Compound & Space group & Functional & Remark & Result & observed \\
\hline
ThCu4Hg & F-43m & r²SCAN & - & total magnetic moment per atom 0.00 μB/atom & - \\
In2Cr3O8 & C2 & HSE06 & the magnetic order is undecided & total magnetic moment per atom 0.00 μB/atom & - \\
ZnCr2F12 & P-1 & r2SCAN+rVV10 & the magnetic order is undecided & maximum atomic magnetic moment μ_max 0.83 Bohr magnetons; Js 0.13 T; energy of the lowest non-ferromagnetic order relative to the ferromagnetic state 0.0 meV per magnetic atom & - \\
TiO2(B) & C2/m & HSE06 & - & HSE06 Young's modulus 188 GPa; elastic shear modulus μ at the HSE06 level 70 GPa; K0 204.9 GPa & TiO2 (rutile, P42/mnm): bulk modulus = 209 GPa (ultrasonic); TiO2 (tetragonal): Young's modulus = 283 GPa, shear modulus = 113 GPa (293 K, polycrystal average from single-crystal data) \\
Fe5B & P-6m2 & r²SCAN & - & total magnetic moment per atom 2.16 μB/atom & - \\
ZrTiSb & I4/mmm & r²SCAN & - & mass density 6.99 g/cm^3; signed distance to the hull of all other phases (positive above) -47 meV per atom; E_coh 5.04 eV/atom; N(EF) 0.43 per eV per atom & - \\
Ba4Hf3O10 & I4/mmm & HSE06 & - & calculated band gap 5.19 eV & - \\
Zr2Se3S3 & Pm & HSE06 & - & calculated band gap 1.27 eV & - \\